Calculated properties

At the r2SCAN+rVV10 level, a-In₀.₇₉Zn₀.₂₁O₁.₃₉₅ (remark: a learned potential made the glass) shows a mass density (ρ) of 6.768 g/cm^3, a Young's modulus E of 117 GPa, a ⟨CN_cation⟩ of 5.39, a mean bond length of 2.140 Å and a formation energy of -1.74 eV/atom. At the r2SCAN with HSE06's shift level, a-SiO₂-ZrO₂-CaO (23 mol% ZrO₂ and 7 mol% CaO, balance SiO₂) (remark: a learned potential made the glass) shows a computed E_Tauc of 5.92 eV and a real part of the refractive index at 633 nm of 1.641. At the r2SCAN+rVV10 level, a-Si₀.₉₅Ca₀.₀₅O₀.₇₄N₀.₈ (remark: a learned potential made the glass) shows a mass density (ρ) of 2.844 g/cm^3, a Young's modulus E of 173 GPa, a ⟨CN_cation⟩ of 4.15, a mean bond length of 1.760 Å and a formation energy of -1.92 eV/atom. At the r2SCAN meta-GGA level, amorphous Y37Mg31Hf26La6 oxynitride with 34% N (remark: a learned potential made the glass) shows a static dielectric constant of 19.5. According to r2SCAN with HSE06's shift, a-B₂O₃-SiO₂-Al₂O₃-ZnO (28.6 mol% B₂O₃, 9.5 mol% ZnO and 7.5 mol% Al₂O₃, balance SiO₂) (remark: a learned potential made the glass) has a computed E_Tauc of 6.57 eV and a real part of the refractive index at 633 nm of 1.495. At the r2SCAN meta-GGA level, a-Al₂O₃-GeO₂-SiO₂-B₂O₃ (22.8 mol% GeO₂, 14.6 mol% SiO₂ and 6.5 mol% B₂O₃, balance Al₂O₃) (remark: a learned potential made the glass) shows a static dielectric constant of 8.27. According to r2SCAN meta-GGA, a-Ge₄₈Se₄₅S₇ (remark: a learned potential made the glass) has a static dielectric constant of 22.8. At the r2SCAN with HSE06's shift level, a-Se₇₉Te₁₀As₆Ge₅ (remark: a learned potential made the glass) shows a real part of the refractive index at 1550 nm of 2.824. At the r2SCAN+rVV10 level, amorphous Si oxynitride with 53% N (remark: a learned potential made the glass) shows a mass density (ρ) of 2.767 g/cm^3, a Young's modulus E of 173 GPa, a ⟨CN_cation⟩ of 4.00, a mean bond length of 1.697 Å and a formation energy of -1.85 eV/atom. At the r2SCAN with HSE06's shift level, a-Se₅₉Si₂₄Ga₁₇ (remark: a learned potential made the glass) shows a real part of the refractive index at 1550 nm of 2.418. At the r2SCAN with HSE06's shift level, amorphous Ge28Ga23Te27Se22 (remark: a learned potential made the glass) shows a real part of the refractive index at 1550 nm of 3.690. According to r2SCAN with HSE06's shift, a-Se₄₈Ge₃₅As₁₇ (remark: a learned potential made the glass; this method failed a lab check: Tauc gap, between like materials) has a computed E_Tauc of 1.07 eV.